Computed values

PBEsol on r2SCAN geometries predicts that substitutional Sc on the W site in tungsten semicarbide (P-31m) (remark: not checked against measurements) has a solution energy of Sc relative to bulk Sc and bulk W of -1.46 eV. optB86b-vdW on r2SCAN geometries predicts that substitutional Zn on the N site in tantalum nitride Ta4N5 (I4/m) (most favorable crystallographically distinct site, rich conditions limited only by the pure elements or spontaneous vacancies, no other intermetallics or compounds included) (remark: not checked against measurements) has a dissolution energy of Zn from bulk Zn (Ta-rich) of 1.82 eV and a dissolution energy of Zn from bulk Zn (N-rich) of 3.86 eV. PBEsol on r2SCAN geometries predicts that Nb on Zr's site in ZrSi2 (Cmcm) (rich limits set by the pure elements or spontaneous vacancies, ignoring other compounds) (remark: not checked against measurements) has a dissolution energy of Nb from bulk Nb (Zr-rich) of 0.94 eV and a dissolution energy of Nb from bulk Nb (Si-rich) of -1.33 eV. PBEsol on r2SCAN geometries predicts that an extra Ag atom in amorphous TiO2 (charge +2, Fermi level at mid-gap, mean over cells' lowest sites) (remark: not checked against measurements; a learned potential made the glass; charge or spin leaves the guest in some cells) has a dissolution energy relative to bulk Ag of 0.87 eV and a solution energy relative to an isolated Ag atom of -2.21 eV. r2SCAN+rVV10 on rescaled r2SCAN geometries gives the bound S–vacancy pair, with the vacancy on the Zr site, in zirconium mononitride (Fm-3m) (S coordinated by 1 N, vacancy formation energy included, S referenced to S2 gas and removed Zr to elemental Zr) (remark: not checked against measurements) an E_sol (no ZPE) of 5.13 eV and a ZPE-corrected solution energy (ZPE from r2SCAN) of 5.16 eV. PBEsol on r2SCAN geometries predicts that Sb on Mo's site in MoSi2 (I4/mmm) (remark: not checked against measurements; may not be converged with the cell's size) has a solution energy of Sb relative to bulk Sb and bulk Mo of 6.91 eV. r²SCAN gives an interstitial Zn atom in tantalum mononitride (P-6m2) (remark: not checked against measurements) a dissolution energy of Zn, referenced to bulk Zn of 9.72 eV. r2SCAN+rVV10 on r2SCAN geometries gives interstitial Sn in amorphous Zr2Al2O7 (charge state +3, E_F at midgap, averaged over the lowest-energy site of each cell) (remark: not checked against measurements; a learned potential made the glass) a dissolution energy relative to bulk Sn of 1.72 eV and a solution energy relative to an isolated Sn atom of -1.67 eV. PBEsol on r2SCAN geometries predicts that substitutional vanadium on the Nb site in niobium nitride Nb4N3 (I4/mmm) (most favorable crystallographically distinct site) (remark: not checked against measurements) has a solution energy of V relative to bulk V and bulk Nb of 0.31 eV. r2SCAN+rVV10 on rescaled r2SCAN geometries predicts that the bound Br–vacancy pair, with the vacancy on the C site, in tantalum monocarbide (Fm-3m) (Br coordinated by 6 Ta and 12 C, vacancy formation energy included, Br from HBr releasing H2, removed C referenced to elemental C) (remark: not checked against measurements) has an E_sol (no ZPE) of 5.78 eV and a ZPE-corrected solution energy (ZPE from r2SCAN) of 5.80 eV. r²SCAN predicts that the bound F–vacancy pair, with the vacancy on the Co site, in cobalt disilicide (Fm-3m) (F coordinated by 2 Si, vacancy formation energy included, F referenced to F2 gas and removed Co to elemental Co) (remark: not checked against measurements) has an E_sol (no ZPE) of 0.12 eV and an E_sol (with ZPE) of 0.14 eV. r2SCAN+rVV10 on rescaled r2SCAN geometries gives C trapped at a vacancy of Ti in TiN (Fm-3m) (C next to 1 N, host N displaced off the lattice sites, including the vacancy's formation, C taken from CH4 with release of H2, removed Ti referred to the pure element) (remark: not checked against measurements) an E_sol (no ZPE) of 8.89 eV and a ZPE-corrected solution energy (ZPE from r2SCAN) of 8.37 eV. optB86b-vdW on r2SCAN geometries gives substitutional Sb on the Al site in tantalum aluminum carbide Ta2AlC (P6_3/mmc) (remark: not checked against measurements) a solution energy of Sb relative to bulk Sb and bulk Al of 0.90 eV. RPBE on r2SCAN geometries predicts that interstitial Y in amorphous W4N (relaxed from the largest voids, site-averaged) (remark: not checked against measurements; a learned potential made the glass) has a dissolution energy relative to bulk Y of 0.67 eV. r2SCAN+rVV10 on rescaled r2SCAN geometries gives interstitial Br in Ta (Im-3m) (most stable site, Br next to 6 Ta, Br taken from HBr with release of H2) (remark: not checked against measurements) an E_sol (no ZPE) of 4.12 eV and a ZPE-corrected solution energy (ZPE from r2SCAN) of 4.14 eV. RPBE on r2SCAN geometries predicts that substitutional Zn on the Zr site in zirconium monocarbide (Fm-3m) (remark: not checked against measurements) has a solution energy of Zn relative to bulk Zn and bulk Zr of 6.23 eV.